Simulation summary

- (011)-oriented SrLuCuSe3 surface (Cmcm), terminated by Cu over Se: r2SCAN meta-GGA γ_surf 0.5 J m⁻²
- Ti3CO2 (Fddd), (010) surface, ending in Ti over TiCO2: r2SCAN meta-GGA γ_surf 1.5 J m⁻²